{"formula": "La-Rh-Bi compound LaRhBi", "sg": "F-43m", "xc": "r²SCAN", "computed band-gap energy [eV]": 0.0}
{"formula": "TlLaF4", "sg": "P4/mmm", "xc": "HSE", "computed band-gap energy [eV]": 5.0}